Formula & Symmetry & Case & Functional & Cell volume per atom [Å³/atom] \\
\hline
ordered Zr0.5Ti0.5Si & Pmm2 & at 6 GPa & PET-MAD-S 1.6 (machine-learned potential) & 15.8 \\